Computed values

[r²SCAN] C2Lu2O4Zr3 (space group P-3m1, trigonal): magnetic moment per atom = 0.0 μ_B/atom
[GGA-PBEsol] MgIn2Te4 (magnesium indium telluride) (space group I-4, tetragonal): ⟨γ⟩_Wulff = 0.40 J/m², Wulff area fraction of the main facet family = 40 %, Wulff shape flatness = 1, equilibrium crystal shape (ECS) elongation = 1.08, ECS sphericity = 0.95, formation energy at a particle size of 5 nm = -0.326 eV atom⁻¹
[r²SCAN] NaPd3Si2 (space group Imma, orthorhombic), (0 0 1) surface plane: surface formation energy = 1.3 J/m²
[r2SCAN+rVV10] C16Ca3Cl2 (space group R-3m, rhombohedral): bulk elastic modulus = 128 GPa
[r2SCANh] Ca4HfN4 (space group I-42m, tetragonal): E_f = -1.0 eV atom⁻¹
[r²SCAN] ILu4Ni3PSi2 (space group P-6m2, hexagonal): E_f = -1.0 eV atom⁻¹
[r²SCAN] C2HfScTi (space group P-3m1, trigonal): E_f = -0.8 eV atom⁻¹
[r²SCAN] KNaO7Tl2V2 (space group P3, trigonal): volume = 17 Å³/atom
[r²SCAN] Al2Mg21O24 (space group C2/m, monoclinic): calculated density = 3.60 g cm⁻³, atomization energy per atom = 5.33 eV atom⁻¹
[r²SCAN] Cu3LiS7Si2Zn (space group Cc, monoclinic): calculated Eg^dir = 0.84 eV
[r2SCAN+D4] La3C12As2 (space group P-3m1): G-modulus = 58 GPa, tensile modulus = 149 GPa
[r2SCAN+rVV10] ordered W0.25Mo0.75Te2 (space group P63/mmc, hexagonal): bulk elastic modulus = 40 GPa